Computed values

Crystal	Method	Remark	Result
rhodium(001) deposited on baddeleyite-type hafnium oxide (−111)	r2SCAN+rVV10	-	metal–substrate distance 1.55 angstrom
monoclinic zinc pyrovanadate (110) on a cubic magnesium selenide (100) substrate	r2SCAN+rVV10 with HSE06 band edges	-	band offset VBM(film) − VBM(substrate) -2.64 eV; band offset CBM(film) − CBM(substrate) -1.72 eV
Y in Ni at 600 K	r²SCAN	-	free energy of solute segregation to grain boundaries -1.66 eV; grain boundary segregation energy for the lowest-energy site -1.85 eV; volume increase per atom of solute in solid solution 13.6 Å3
tetragonal dititanium nitride (210)/tetragonal MgAs4(100) contact	r2SCAN+rVV10 with HSE06 band edges	this method failed a lab check: a barrier's change between two metals on one substrate	n-SBH 0.617 eV; p-SBH 0.786 eV
Fm-3m LaTe(100) on F-43m BP(110), fit 2	r2SCAN+rVV10 with HSE06 band edges	this method failed a lab check: a barrier's change between two metals on one substrate	n-SBH 0.983 eV; p-SBH 0.968 eV
hexagonal CaIn2P2(0001) on an orthorhombic red lead (110) substrate	r2SCAN+rVV10 with HSE06 band edges	-	band offset VBM(film) − VBM(substrate) 1.50 eV; band offset CBM(film) − CBM(substrate) 0.900 eV
fcc gold(111)/orthorhombic rubidium trisulfide (110) interface	r2SCAN+rVV10	this method failed a lab check: work of separation	interface separation energy 0.531 J/m²
beryllium telluride (001)/tantalum digermanide interface	r2SCAN with HSE06 band edges	this method failed a lab check: a barrier's change between two contacts on one III–V crystal; this method failed a lab check: a barrier's change between two nitrides or other such compounds on Si or Ge	n-SBH 1.75 eV; p-SBH 0.655 eV
trigonal Ti3O(0001)/α-Ti3AlC2(0001) interface	r2SCAN+rVV10	-	interface separation energy 4.35 J/m²; minimum interfacial distance 2.15 angstrom; work function difference (film minus the substrate) -0.807 eV
Cmcm NbB(111) on Cmc21 Zn2PN3(100)	r2SCAN+rVV10 with HSE06 band edges	this method failed a lab check: a barrier's change between two metals on one substrate	n-SBH 2.07 eV; p-SBH 2.14 eV
cubic titanium carbide (100)/tetragonal lanthanum copper oxysulfide (001) interface	r2SCAN+rVV10	-	minimum interfacial distance 1.92 angstrom
zinc sulfide (110)/yttrium arsenide interface	r²SCAN	-	interfacial energy 0.111 J/m²